Simulation summary

According to SevenNet-0 (machine-learned potential), ZnMgCl₄ (space group Cmmm) has a lowest ω_opt(Γ) (< 0 if imaginary) of 28.46 1/cm.